## the first transition state in the aqueous cleavage of the Si-O bond of Si(OH)3-OH by F⁻, 6 further explicit waters, etchant at 1 mol/L, associative path; at this point: Si-F forms
B3LYP-D4/C-PCM results
Si–O distance to the leaving group: 1.654 Å
imaginary frequency magnitude: 181 cm^-1
Si···F distance for the bond being formed: 2.228 Å
forming bond–leaving group bond angle: 80 deg